{"formula": "unmodified platinum (111)", "case": "ordered monolayer of the carboxylic acid C12H25NO2 (R-COOH → RCOO* + ½ H2, R = 11-aminoundecyl), 5 molecules per nm², 1 per cell", "xc": "rev-vdW-DF2", "remark": "this kind of calculation missed its lab check", "monolayer thickness d between the uppermost atoms of the uncoated substrate and of the molecules, neglecting H [Å]": 15.7}
{"formula": "hexagonal SiC", "sg": "P63mc", "case": "boron interstitial at the 30-degree Si-core basal-plane Shockley partial, 4H polytype, Burgers vector 1/3⟨1-100⟩, line along ⟨11-20⟩, glide plane (0001), core structure: glide set, with its core atoms paired along the line, one defect per 12.3 Å of line", "xc": "r²SCAN", "remark": "this method missed its lab check in Si", "segregation energy to the dislocation with EF at VBM + 0.44 eV, sign chosen so that positive means attraction [eV]": 1.57, "segregation energy to the dislocation with EF at VBM + 2.44 eV, sign chosen so that positive means attraction [eV]": 2.66}
{"formula": "hafnon (HfSiO4)", "case": "pair made of Hf-site Ti and a vacant O site, charge +1, spin 1/2, about Cs symmetry", "xc": "HSE", "total hafnium spin population [electrons]": 0.01, "total oxygen spin population [electrons]": 0.07, "total silicon spin population [electrons]": 0.00, "total titanium spin population [electrons]": 0.92}
{"formula": "diffusion of the interstitial H along the (131) twin boundary in C54 TiSi2", "case": "with a the shortest axis and c the longest", "xc": "GGA-PBEsol", "remark": "not checked against measurements", "E_segr vs the same defect in bulk TiSi2 (<0 = bound) [eV]": -0.33}
{"formula": "amorphous In-Ga-Zn-O (In:Ga:Zn = 2:3:1)", "case": "O atom (bonded to 1 In and 2 Ga; 3.19 Å from the defect) at an O vacancy holding two H (charge +2; as one H on metal and a hydroxyl; the missing O was bonded to 2 In and 2 Ga; nearest metals Ga at 1.9 Å, Ga at 2.4 Å, In at 2.5 Å, In at 3.0 Å and In at 3.4 Å)", "xc": "r²SCAN", "remark": "not checked against measurements; a learned potential made the glass; without the cell's charged background, about 0.2 eV higher per unit of positive charge; with the core hole its sign may differ", "initial-state O 1s core-level shift (CLS) from the mean O binding energy in the defect-free film [eV]": 0.40, "initial-state contribution to the O 1s binding energy shift, referenced to the same atom with no defect present [eV]": 0.20}
{"formula": "Mo2C", "sg": "Pbcn", "case": "Hf migration by the vacancy mechanism, on Mo's site, paired with a vacancy of Mo, axes a < c < b", "xc": "r²SCAN", "remark": "not checked against measurements; activation energies built on it missed their lab check", "Em in the (010) plane [eV]": 2.60, "upper bound on the migration barrier for three-dimensional diffusion [eV]": 2.79, "maximum saddle-point energy of the dopant-moving jumps, with the lowest dopant–vacancy pair as zero [eV]": 1.81}
{"formula": "cubic HfN", "sg": "Fm-3m", "case": "Ar_i migration, at rest Ar takes a site of N and pushes that atom out", "xc": "RPBE + harmonic transition-state theory on rescaled r2SCAN geometries and vibrations", "remark": "not checked against measurements; the small cell strains the interstitial, raising its energy; the small cell strains the saddle, raising its energy; one saddle of the network is mostly a move of host atoms, with an assumed prefactor; most of the impurity would be trapped at vacancies, so a measured diffusivity would be lower", "log₁₀[D(100 °C)/(m² s⁻¹)]": -33.0, "log₁₀[D(400 °C)/(m² s⁻¹)]": -21.3, "log₁₀[D(800 °C)/(m² s⁻¹)]": -15.8, "apparent activation energy of the diffusion coefficient at 400 °C [eV]": 1.95, "log10 of the diffusion pre-exponential factor D0 (m²/s) at 400 °C": -6.7}
{"formula": "substitutional Ta on the Ir site at the Σ3 (112)[1-10] symmetric tilt grain boundary of CsCl-type IrAl", "case": "one solute atom per 0.88 nm²", "xc": "r²SCAN", "remark": "not checked against measurements", "Rice-Wang strengthening energy per solute atom (positive = strengthening, negative = embrittling), solute in its most stable site on either fracture surface [eV]": -0.55, "Δ(2γ_int), solute at its most stable site on either fracture surface [J/m²]": -0.10, "surface binding energy of the solute with respect to a substitutional site in bulk IrAl, most stable site on either fracture surface, negative for binding [eV]": -1.62}
{"formula": "zincblende InP", "case": "pair made of In-site Be and P-site Se, charge 0, atom: Se with 1 Be at 2.47 Å and 3 In at 2.71 Å, part of the defect", "xc": "r2SCAN ΔSCF", "remark": "such values missed their lab check, which had only other elements; one k-point can split like atoms by about 0.3 eV", "Se 3d XPS chemical shift vs. Se on the P site (q = +1) [eV]": -0.33, "initial-state contribution to the Se 3d core-level shift relative to substitutional Se on the P site in charge state +1 [eV]": -0.34, "core-hole screening contribution to the Se 3d binding-energy shift with respect to substitutional Se_P with charge +1 [eV]": 0.01}
{"formula": "polar orthorhombic (Pca21) Hf0.5Zr0.5O2 with Ga on 3.12% of the cation sites, Sc on 3.12% of the cation sites and compensating vacancies on 1.56% of the O sites", "case": "stress-free, one quasi-random Hf15Zr15GaScO63 cell", "xc": "r2SCAN+rVV10", "density (ρ) [g/cm^3]": 8.032, "effective polar optical phonon frequency [1/cm]": 303}
{"formula": "the reaction Rh(CH2CHCH2)3* → Rh(CH2CHCH2)2* + CH2CHCH2* on Rh(211) precovered with 7.3 CO per nm²", "case": "1.78 nm² cell", "xc": "rev-vdW-DF2", "remark": "this method missed its lab check on clean surfaces' barriers; it binds differently on the clean surface; the clean surface's value is doubtful", "change in transition-state energy from the clean surface, with both energies relative to the gas [eV]": 1.59}
{"formula": "amorphous In-Ga-Zn-O (In:Ga:Zn = 2:1:3)", "case": "O atom (bonded to 2 Ga and 1 Zn at 1.84 to 1.97 Å), defect-free, quenched sample 5", "xc": "r²SCAN", "remark": "such values missed their lab check; a learned potential made the glass", "¹⁷O quadrupolar coupling constant C_Q [MHz]": 3.07, "quadrupolar asymmetry parameter ηQ": 0.89}
{"formula": "oxygen vacancy near the Si4O5N2/Si(001) interface", "case": "0.6 Å into the Si from interface 2", "xc": "HISS", "remark": "one site in one model; shallow levels aren't counted; a nearby site is lower; a lower state of another sort isn't counted", "q for all EF within the Si band gap [e]": 0.00}
{"formula": "amorphous In-Ga-O with In:Ga = 3:1", "case": "H atom (of a hydroxyl; nearest O at 0.977 and 1.99 Å; its O has Ga at 1.85 Å (which has 4 O), In at 2.27 Å (6 O), In at 2.40 Å (6 O)) at interstitial H (charge -1; as a hydroxyl; nearest metals Ga at 2.3 Å, In at 2.6 Å, In at 2.8 Å, Ga at 3.0 Å and In at 3.3 Å)", "xc": "r²SCAN", "remark": "such values missed their lab check, which had only other elements; a learned potential made the glass; the structure isn't a minimum in HSE06; it may ionize in a larger cell; metals trap two of the electrons, and in HSE06 such forms are almost never as stable as charge +1; includes a lasting rearrangement of the glass", "²H QCC (C_Q) [MHz]": 0.260, "quadrupolar asymmetry parameter ηQ": 0.07}
{"formula": "amorphous In-Ga-Zn-O (In:Ga:Zn = 1:4:1)", "case": "Ga atom (bonded to 4 O; 2.68 Å from the defect) at an O vacancy (charge +2; the missing O was bonded to 2 In and 1 Ga; nearest metals In at 2.3 Å, Ga at 2.7 Å, In at 2.8 Å, Ga at 3.1 Å and Ga at 3.3 Å)", "xc": "HSE06 on r2SCAN geometries", "remark": "such values missed their lab check; a learned potential made the glass", "⁷¹Ga quadrupole coupling constant (C_Q) [MHz]": 29.0}
{"formula": "inward diffusive transport of B at the mixed Co–Si termination of CoSi2(110)", "case": "1.2 B atoms/nm², from its most stable site up to 2.15 Å deep to that 2.15 to 4.3 Å deep", "xc": "RPBE on rescaled rev-vdW-DF2 geometries", "remark": "not checked against measurements; a host atom moved far off its site; a lower route may have been missed; the saddle leads to a state with a displaced host atom", "overall energy barrier without zero-point correction [eV]": 1.53}